Calculated properties

| formula | symmetry | case | functional | remark | result |
|---|---|---|---|---|---|
| Rh2YLa | Pm | - | HSE06 | - | atomic volume 22.2 Å³/atom |
| VAg3Te4 | P-43m | +2% equibiaxial strain in (110) | PET-OMat-S (machine-learned potential) | without LO-TO splitting | highest-frequency Γ mode without LO–TO splitting 256 cm⁻¹ |
| Ra2SO | Imm2 | - | HSE06 | - | average electron effective mass 0.27 m_e |
| Ca8N4Se | F-43m | - | r2SCAN+D3(BJ)-ATM | - | ΔHf -1.10 eV per atom |
| AlPt2Ni2 | C2/m | - | r2SCAN | - | DOS near EF (about ±0.4 eV) 1.078 states/eV per atom; highest zone-center phonon frequency of the computed cell 331.3 cm⁻¹; mixing energy relative to Ni4Al and Pt4Al in the I4/m structure -83.91 meV atom⁻¹ |
| Ag8Cr | I4/mmm | - | r2SCAN | - | DOS near EF (about ±0.2 eV) 0.271 states/eV per atom; DOS spin polarization near EF -11.51 %; largest atomic spin magnetic moment 4.126 Bohr magnetons |
| Sr2AuSb | P4/mmm | - | LDA | - | DOS near EF (about ±0.2 eV) 0.307 states/eV per atom; Fermi velocity averaged over the Fermi surface 6.286 10⁵ m/s |
| PtIrMnV | Pmmm | - | r2SCAN-L | doubtful | DOS near EF (about ±0.2 eV) 0.863 states/eV per atom; Fermi velocity averaged over the Fermi surface 3.278 10⁵ m/s; DOS spin polarization near EF -13.77 %; largest atomic spin magnetic moment 3.071 Bohr magnetons |